crystal  space group  case  functional  remark  result  measured
ordered GaP0.25As0.25Sb0.5  Ama2  on the lattice of In4PAsSb2  DFT (LDA)  -  average nearest-neighbour interatomic distance 2.593 Å; ⟨d_NN⟩ (Ga site, 4-fold coordination) 2.686 Å  -
CdNiSeTe  Cm  -  PET-OMat-S (machine-learned potential)  -  Debye characteristic temperature from elastic data 131.7 K  -
W4Cr2CN  P-3m1  -  DFT-PBE  doubtful  electronic DOS in a window of about ±0.2 eV centered on the Fermi energy 0.696 states/eV per atom  -
sodium yttrium iron oxide NaY2FeO6  R-3  +3% uniaxial strain along [0001]  DFT (r2SCAN)  -  cell parameter a 5.588 Å; c 13.23 Å; ρ 4.909 g/cm3; average nearest-neighbour interatomic distance 1.968 Å; min. O–1NN distance 1.856 Å; distance from O to its farthest first-shell neighbor 1.856 Å  -
zirconium platinum sulfide ZrPtS4  C2/m  -0.75% biaxial strain in the (100) plane  optB88-vdW  -  volume per atom 21 Å³/atom  -
TaHf4C2N3  R-3m  +0.8% biaxial strain in the (0001) plane  DFT-PBEsol  -  calculated band-gap energy 0.0 eV  -
PbMoS2Se2  Cm  -  PET-OMat-S (machine-learned potential)  doubtful: it includes the strain energy of another functional's geometry  formation energy from the elements -0.2 eV/atom  -
cubic aluminum monophosphide  -  on the lattice of GaP  DFT-PBEsol  -  calculated band-gap energy 1.4 eV  unstrained AlP (zincblende, F-43m): band gap = 2.45 eV (298 K, indirect)
lead lanthanum scandium oxide PbLaScO4  I4mm  -  SevenNet-0+D3(BJ) (machine-learned potential)  -  lowest q = 0 optical phonon frequency ν_opt (minus sign if imaginary) -66.18 1/cm  -
lanthanum iron boride LaFeB2  P41  -  DFT-PBE  -  formation energy from the elements -0.1 eV/atom  -
chalcopyrite CGSe  I-42d  +0.8% biaxial strain in the (001) plane  PET-OMAD-S (machine-learned potential)  -  energy relative to the unstrained structure 0.632 meV per atom; mean in-plane stress σ_∥ (positive = tensile) 0.590 GPa  -
WMoS4  P-6m2  -1% uniaxial strain along [11-20]  PBE+D3(BJ)  -  average strain perpendicular to the loading direction 0.172 %  -
GeSb2S4  -  freestanding sheet, on the lattice of GeSb2Se4  DFT (LDA)  doubtful  electronic DOS in a window of about ±0.2 eV centered on the Fermi energy 0.143 states/eV per atom  -
ordered Mg0.75Zn0.25O  Cmmm  -  r2SCAN+rVV10  -  formation energy from the elements -2.7 eV/atom  -
tantalum vanadium nitride TaV3N4  R-3m  at 1.5 GPa  DFT (r2SCAN)  -  cell parameter a 2.950 Å; c 29.05 Å; ρ 8.870 g/cm3; average nearest-neighbour interatomic distance 2.077 Å; ⟨d_NN⟩ (V site, 6-fold coordination) 2.066 Å  -
Ti-Mo-Al compound TiMoAl2  Amm2  -  optB88-vdW  -  electronic DOS in a window of about ±0.4 eV centered on the Fermi energy 0.766 states/eV per atom  -
titanium(II) oxide  P-6m2  -  DFT-PBEsol  doubtful  electronic DOS in a window of about ±0.2 eV centered on the Fermi energy 0.033 states/eV per atom  -
titanium niobium carbide TiNbC  R3m  -  DFT-PBEsol  -  calculated band-gap energy 0.0 eV  -
CsCuCl3  C2221  -1% biaxial strain in the (001) plane  DFT-PBEsol  -  conduction-band effective mass 3.30 m0  -
CoNiSi2  Pmm2  -  DFT (LDA)  -  electronic DOS in a window of about ±0.2 eV centered on the Fermi energy 0.469 states/eV per atom; ⟨v_F⟩ 3.267 10⁵ m/s; largest on-site spin moment 0.000 μB  -
HfTiSe3Te  -  sheet  WC  -  calculated band-gap energy 0.0 eV  -
lead magnesium selenide Pb6MgSe7  R-3m  -  DFT-PBEsol  doubtful: the gap is so narrow that the bands may be crossed or inverted  calculated band-gap energy 0.1 eV  -
ordered Sn0.5Ge0.5O2  Cmmm  +1.5% uniaxial strain along [100]  DFT (LDA)  without LO-TO splitting  highest phonon wavenumber at q = 0 (without LO–TO splitting) 780 1/cm  -
W2SSe3  P3m1  -  rVV10  -  calculated band-gap energy 0.9 eV  -
In3Al2P5  R3m  -1.2% biaxial strain in the (0001) plane  DFT-PBE  -  cell parameter a 4.032 Å; c 50.40 Å; ρ 3.884 g/cm3; average nearest-neighbour interatomic distance 2.443 Å; min. In–1NN distance 2.520 Å; distance from In to its farthest first-shell neighbor 2.581 Å  -
magnesium lithium phosphide MgLiP  P-62m  -  PET-OMat-S (machine-learned potential)  -  stiffness matrix element C44 34.43 GPa  -
L12 CuNi3  -  -  EAM (force field)  -  isotropic aggregate V_P 5.570 km/s; shear sound speed (polycrystalline) 3.027 km/s; Debye characteristic temperature from elastic data 450.4 K  -
PbMgSeTe  R3m  -  rVV10  -  bulk modulus B 34 GPa  -
La-Mn-Li compound LaMn2Li3  P6/mmm  -1.2% uniaxial strain along [1-100]  PET-OMat-S (machine-learned potential)  -  energy relative to the unstrained structure 0.244 meV per atom; uniaxial stress (tension positive) -0.351 GPa  -
SnSi2C3  P3m1  -  PW91  -  electronic DOS in a window of about ±0.2 eV centered on the Fermi energy 0.153 states/eV per atom  -
silicon(IV) oxide  C2/c  -4.5% uniaxial strain along [010], other dimensions held  non-SCC DFTB (tight binding)  -  energy relative to the unstrained structure 6.782 meV per atom; uniaxial stress (tension positive) -3.411 GPa  -
ordered In0.8Ga0.2Sb  I-4m2  -  DFT-PBE  -  bulk modulus B 38 GPa  -